Crystal, Case, Theory, Remark, ⁷⁵As nuclear quadrupole coupling constant [MHz], Spin-up minus spin-down electron count in the atom's Voronoi cell [electrons]
zinc blende gallium arsenide, "tin-vacancy pair (Sn_Ga–V_Ga), charge 0, spin 1, about Cs symmetry, nucleus: As with 4 Ga at 2.45 to 2.48 Å, 6.84 Å from the atom with the most spin, mean of 2 alike", r2SCAN on HSE06 geometries, probably depends on the cell's size, 13.1, 0.043